Computed values

DFT (r2SCAN) run on SnLa2O2 [I4/mmm, no. 139] finished: bulk modulus = 57 GPa
DFT (r2SCAN) run on GaCo(201) surface [P2_1, no. 4] finished: specific surface energy = 1.62 J m-2
HSE06+D3 run on NaRbTe [P4/nmm, no. 129] finished: magnetic moment per atom = 0.00 μB/atom
r2SCAN+rVV10 run on CsScS2O8 [P-3m1, no. 164] finished: magnetic moment per atom = 0.00 μB/atom